Calculated properties

Crystal, System, Functional, Remark, Result
the reaction CH3OH* → CH2OH* + H* on Al-terminated Al3Ti(110), -, harmonic transition-state theory on RPBE//rev-vdW-DF2, -, log10 k_fwd (s⁻¹) at 200 °C -5.5; log10 k_fwd (s⁻¹) at 300 °C -2.4; log10 k_fwd (s⁻¹) at 400 °C -0.2; log10 of the reactive sticking probability at 300 °C -16.7
the reaction TiCpCl2* → TiCpCl* + Cl* on Si-terminated C49-TiSi2(021) (axes a < c < b), -, harmonic transition-state theory on rev-vdW-DF2, this method missed its lab check on barriers; the surface itself rearranges; a much lower path may exist, "log10 k_fwd (s⁻¹) at 200 °C 2.2; log10 k_fwd (s⁻¹) at 300 °C 4.1; log10 k_fwd (s⁻¹) at 400 °C 5.5; log10(k_rev/s⁻¹) at 300 °C, per site at unit coverages 3.3"
"cleavage of iodine from surface-bound SiCl2I2, with SiCl2I and I both staying adsorbed, on NiSi2(111) terminated by silicon", -, harmonic transition-state theory on optB88-vdW//rev-vdW-DF2, the same calculation in rev-vdW-DF2 missed its lab check on barriers, "log10 k_fwd (s⁻¹) at 200 °C 8.8; log10 k_fwd (s⁻¹) at 300 °C 9.4; log10 k_fwd (s⁻¹) at 400 °C 9.9; log10(k_rev/s⁻¹) at 300 °C, per site at unit coverages -1.6; log10 of the reactive sticking probability at 300 °C -1.9"
reaction Cu(hfac)* + H* → Cu* + Hhfac* on Cu(111), "Hhfac: hexafluoroacetylacetone (enol), hfac: hexafluoroacetylacetonate", harmonic transition-state theory on RPBE//rev-vdW-DF2, "the saddle has no imaginary mode on a rigid slab; the saddle is only one stage's, and another may be higher; DFT didn't follow the whole path", "log10(k_f/s⁻¹) at 200 °C, per site at unit coverages -10.7; log10(k_f/s⁻¹) at 300 °C, per site at unit coverages -6.7; log10(k_f/s⁻¹) at 400 °C, per site at unit coverages -3.9; log10(k_rev/s⁻¹) at 300 °C, per site at unit coverages -0.3"
surface reaction Al(CH3)2Cl2* + RuCl(CO)3* ⟶ Ru(CH3)Cl(CO)3* + Al(CH3)Cl2* on the Al-terminated RuAl(100) slab, -, harmonic transition-state theory on optB88-vdW//rev-vdW-DF2, the same calculation in rev-vdW-DF2 missed its lab check on barriers, "log10(k_f/s⁻¹) at 200 °C, per site at unit coverages -5.5; log10(k_f/s⁻¹) at 300 °C, per site at unit coverages -2.1; log10(k_f/s⁻¹) at 400 °C, per site at unit coverages 0.3; log10(k_rev/s⁻¹) at 300 °C, per site at unit coverages 1.8"
reaction Ru(acac)2(CO)* → Ru(acac)(CO)* + acac* on Ru(0001), acac: acetylacetonate, harmonic transition-state theory on rev-vdW-DF2, this method missed its lab check on barriers, "log10 k_fwd (s⁻¹) at 200 °C 7.8; log10 k_fwd (s⁻¹) at 300 °C 8.7; log10 k_fwd (s⁻¹) at 400 °C 9.3; log10(k_rev/s⁻¹) at 300 °C, per site at unit coverages 7.3"
cyclo[C(CCH3)CCCHCH]* → cyclo[C(CCH2)CCCHCH]* + H* on Ni/Si-terminated NiSi(111), -, harmonic transition-state theory on optB88-vdW//rev-vdW-DF2, the same calculation in rev-vdW-DF2 missed its lab check on barriers, "log10 k_fwd (s⁻¹) at 200 °C 4.4; log10 k_fwd (s⁻¹) at 300 °C 5.8; log10 k_fwd (s⁻¹) at 400 °C 6.8; log10(k_rev/s⁻¹) at 300 °C, per site at unit coverages 4.9"
the reaction MoOCl2* → MoOCl* + Cl* on Mo(111), -, harmonic transition-state theory on r2SCAN+rVV10//rev-vdW-DF2, the same calculation in rev-vdW-DF2 missed its lab check on barriers, "log10 k_fwd (s⁻¹) at 200 °C 9.3; log10 k_fwd (s⁻¹) at 300 °C 9.9; log10 k_fwd (s⁻¹) at 400 °C 10.4; log10(k_rev/s⁻¹) at 300 °C, per site at unit coverages 7.8"
Al(N(CH3)2)3(ad) + RhCl(CO)2(ad) → Al(N(CH3)2)3Cl(ad) + Rh(CO)2(ad) on RhAl(110) (Al/Rh-terminated), -, harmonic transition-state theory on RPBE//rev-vdW-DF2, -, "log10(k_f/s⁻¹) at 200 °C, per site at unit coverages 0.5; log10(k_f/s⁻¹) at 300 °C, per site at unit coverages 2.7; log10(k_f/s⁻¹) at 400 °C, per site at unit coverages 4.2; log10(k_rev/s⁻¹) at 300 °C, per site at unit coverages 3.5"
the reaction Al(Me-amd)(CH3)2* → Al(Me-amd)(CH3)* + CH3* on Ni(111), "Me-amd: N,N'-dimethylacetamidinate", harmonic transition-state theory on r2SCAN+rVV10//rev-vdW-DF2, the same calculation in rev-vdW-DF2 missed its lab check on barriers, "log10 k_fwd (s⁻¹) at 200 °C 12.6; log10 k_fwd (s⁻¹) at 300 °C 12.6; log10 k_fwd (s⁻¹) at 400 °C 12.6; log10(k_rev/s⁻¹) at 300 °C, per site at unit coverages 8.8; log10 of the reactive sticking probability at 300 °C 0.0"
reaction RhCp(CO)* → Rh(CO)* + (Cp)* on Rh(111), -, harmonic transition-state theory on RPBE//rev-vdW-DF2, DFT didn't follow the whole path, "log10 k_fwd (s⁻¹) at 200 °C 9.3; log10 k_fwd (s⁻¹) at 300 °C 10.0; log10 k_fwd (s⁻¹) at 400 °C 10.5; log10(k_rev/s⁻¹) at 300 °C, per site at unit coverages 8.2"
reaction SiFN(CH3)2* → N(CH3)2* + SiF* on Si-terminated PtSi(011) (axes b < a < c), -, harmonic transition-state theory on r2SCAN+rVV10//rev-vdW-DF2, the same calculation in rev-vdW-DF2 missed its lab check on barriers, "log10 k_fwd (s⁻¹) at 200 °C 6.3; log10 k_fwd (s⁻¹) at 300 °C 7.6; log10 k_fwd (s⁻¹) at 400 °C 8.4; log10(k_rev/s⁻¹) at 300 °C, per site at unit coverages 6.0"
the reaction SiH4* → SiH3* + H* on Ir(111) precovered with 7.8 Si per nm², 1.03 nm² cell, harmonic transition-state theory on r2SCAN+rVV10//rev-vdW-DF2, the same calculation in rev-vdW-DF2 missed its lab check on clean surfaces' barriers, "log10 k_fwd (s⁻¹) at 200 °C 9.2; log10 k_fwd (s⁻¹) at 300 °C 9.6; log10 k_fwd (s⁻¹) at 400 °C 9.9; log10(k_rev/s⁻¹) at 300 °C, per site at unit coverages -0.8; log10 of the reactive sticking probability at 300 °C -2.2"
the reaction AlH2Cl* → AlH2* + Cl* on Al/Co-terminated CoAl(110), -, harmonic transition-state theory on rev-vdW-DF2, this method missed its lab check on barriers, "log10 k_fwd (s⁻¹) at 200 °C 2.4; log10 k_fwd (s⁻¹) at 300 °C 4.1; log10 k_fwd (s⁻¹) at 400 °C 5.2; log10(k_rev/s⁻¹) at 300 °C, per site at unit coverages 9.3; log10 of the reactive sticking probability at 300 °C 0.0"
the reaction Ti(N(CH3)2)2(NH2)Cl* → Ti(N(CH3)2)2(NH2)* + Cl* on N/Ti-terminated TiN(100), -, harmonic transition-state theory on r2SCAN+rVV10//rev-vdW-DF2, the same calculation in rev-vdW-DF2 missed its lab check on barriers, log10 k_fwd (s⁻¹) at 200 °C 2.5; log10 k_fwd (s⁻¹) at 300 °C 4.7; log10 k_fwd (s⁻¹) at 400 °C 6.2
CHNH* → CH* + NH* on Al/Ni-terminated NiAl(110), -, harmonic transition-state theory on r2SCAN+rVV10//rev-vdW-DF2, the same calculation in rev-vdW-DF2 missed its lab check on barriers, "log10 k_fwd (s⁻¹) at 200 °C 3.8; log10 k_fwd (s⁻¹) at 300 °C 5.4; log10 k_fwd (s⁻¹) at 400 °C 6.6; log10(k_rev/s⁻¹) at 300 °C, per site at unit coverages 1.6"
SiI3OC(CH3)(CHC(CH3)(O))(ads) → acac(ads) + SiI3(ads) on CoSi(100) (Co/Si-terminated), acac: acetylacetonate, harmonic transition-state theory on rev-vdW-DF2, "this method missed its lab check on barriers; a lower, chelated state may have been missed; only an estimate, as no saddle converged; further bonds break past the saddle", log10 k_fwd (s⁻¹) at 200 °C 7.5; log10 k_fwd (s⁻¹) at 300 °C 8.7; log10 k_fwd (s⁻¹) at 400 °C 9.6
reaction Ti(C6H6)2* → Ti(cyclo[CCHCHCHCHCH])(C6H6)* + H* on Al-terminated γ-TiAl(110), -, harmonic transition-state theory on r2SCAN+rVV10//rev-vdW-DF2, "the same calculation in rev-vdW-DF2 missed its lab check on barriers; the energy of spin polarization is rev-vdW-DF2's; the barrier may be too low, as DFT didn't follow the whole path; the slab's lower magnetic state isn't used", "log10 k_fwd (s⁻¹) at 200 °C 5.6; log10 k_fwd (s⁻¹) at 300 °C 6.7; log10 k_fwd (s⁻¹) at 400 °C 7.5; log10(k_rev/s⁻¹) at 300 °C, per site at unit coverages -4.2; log10 of the reactive sticking probability at 300 °C -3.8"
CH2CH2OH(ads) → CHCH2OH(ads) + H(ads) on the Co(0001) surface, -, harmonic transition-state theory on rev-vdW-DF2, this method missed its lab check on barriers, "log10 k_fwd (s⁻¹) at 200 °C 10.0; log10 k_fwd (s⁻¹) at 300 °C 10.6; log10 k_fwd (s⁻¹) at 400 °C 11.0; log10(k_rev/s⁻¹) at 300 °C, per site at unit coverages 7.8"
TaCl(a) → Ta(a) + Cl(a) dissociation step on the Si-terminated TaSi2(10-12) facet, -, harmonic transition-state theory on RPBE//rev-vdW-DF2, -, "log10 k_fwd (s⁻¹) at 200 °C -7.0; log10 k_fwd (s⁻¹) at 300 °C -3.6; log10 k_fwd (s⁻¹) at 400 °C -1.3; log10(k_rev/s⁻¹) at 300 °C, per site at unit coverages 9.8"
reaction Cu(dmap)2* → Cu(CH3N(CH3)CH2C(CH3)O)(dmap)* + H* on Al-terminated θ-CuAl2(001), dmap: 1-dimethylamino-2-propoxide, harmonic transition-state theory on RPBE//rev-vdW-DF2, "the barrier may be too low, as DFT didn't follow the whole path", log10 k_fwd (s⁻¹) at 200 °C 0.8; log10 k_fwd (s⁻¹) at 300 °C 3.1; log10 k_fwd (s⁻¹) at 400 °C 4.7; log10 of the reactive sticking probability at 300 °C 0.0
surface reaction CH3NHCH2* → CH3NHCH* + H* on the Si-terminated MnP-type RhSi(011) surface (axes b < a < c), -, harmonic transition-state theory on optB88-vdW//rev-vdW-DF2, the same calculation in rev-vdW-DF2 missed its lab check on barriers, "log10 k_fwd (s⁻¹) at 200 °C 7.2; log10 k_fwd (s⁻¹) at 300 °C 8.4; log10 k_fwd (s⁻¹) at 400 °C 9.3; log10(k_rev/s⁻¹) at 300 °C, per site at unit coverages 9.1"
dissociation of adsorbed OH into adsorbed H and O on the Ru/Si-terminated (110) surface of CsCl-type RuSi, -, harmonic transition-state theory on rev-vdW-DF2, this method missed its lab check on barriers, "log10 k_fwd (s⁻¹) at 200 °C 1.4; log10 k_fwd (s⁻¹) at 300 °C 3.3; log10 k_fwd (s⁻¹) at 400 °C 4.7; log10(k_rev/s⁻¹) at 300 °C, per site at unit coverages 2.6"
Al(CH2CHCH2)(C2H5)2* → Al(C2H5)2* + CH2CHCH2* on Al/Ir-terminated IrAl(110), -, harmonic transition-state theory on RPBE//rev-vdW-DF2, -, "log10 k_fwd (s⁻¹) at 200 °C 8.6; log10 k_fwd (s⁻¹) at 300 °C 9.5; log10 k_fwd (s⁻¹) at 400 °C 10.0; log10(k_rev/s⁻¹) at 300 °C, per site at unit coverages 3.4; log10 of the reactive sticking probability at 300 °C -1.4"
reaction Ni(iPr-dad)2* → Ni(CH3CH(CH2)NCHCHNCH(CH3)CH3)(iPr-dad)* + H* on Ni-terminated δ-Ni2Si(100) (axes b < a < c), "iPr-dad: 1,4-diisopropyl-1,4-diazabutadiene", harmonic transition-state theory on RPBE//rev-vdW-DF2, "the barrier may be too low, as DFT didn't follow the whole path; the reactant is unbound in this method, so this means little", log10 k_fwd (s⁻¹) at 200 °C 4.0; log10 k_fwd (s⁻¹) at 300 °C 5.5; log10 k_fwd (s⁻¹) at 400 °C 6.6
reaction Al(MeCp)Cl* → Al(MeCp)* + Cl* on Al/Sc-terminated Al3Sc(111), -, harmonic transition-state theory on RPBE//rev-vdW-DF2, -, "log10 k_fwd (s⁻¹) at 200 °C 13.0; log10 k_fwd (s⁻¹) at 300 °C 13.1; log10 k_fwd (s⁻¹) at 400 °C 13.1; log10(k_rev/s⁻¹) at 300 °C, per site at unit coverages 9.3"
"cleavage of chlorine from surface-bound Ta(CH3)3Cl2, with Ta(CH3)3Cl and Cl both staying adsorbed, on Al3Ta(110) terminated by aluminum", -, harmonic transition-state theory on RPBE//rev-vdW-DF2, "an adsorbed state has a lower form, perhaps behind a barrier; the reactant is unbound in this method, so this means little", log10 k_fwd (s⁻¹) at 200 °C 5.6; log10 k_fwd (s⁻¹) at 300 °C 6.7; log10 k_fwd (s⁻¹) at 400 °C 7.4
*CHNH → *CH + *NH on the Si-terminated (112) facet of tetragonal-phase WSi2, -, harmonic transition-state theory on RPBE//rev-vdW-DF2, the surface itself rearranges, "log10 k_fwd (s⁻¹) at 200 °C 3.0; log10 k_fwd (s⁻¹) at 300 °C 4.7; log10 k_fwd (s⁻¹) at 400 °C 5.9; log10(k_rev/s⁻¹) at 300 °C, per site at unit coverages -3.7"
MoOI3* → MoI3* + O* on the Si-terminated (10-11) surface of hexagonal MoSi2, -, harmonic transition-state theory on rev-vdW-DF2, this method missed its lab check on barriers; the surface itself rearranges; the saddle has no imaginary mode on a rigid slab, "log10 k_fwd (s⁻¹) at 200 °C 5.6; log10 k_fwd (s⁻¹) at 300 °C 6.8; log10 k_fwd (s⁻¹) at 400 °C 7.7; log10(k_rev/s⁻¹) at 300 °C, per site at unit coverages 5.8"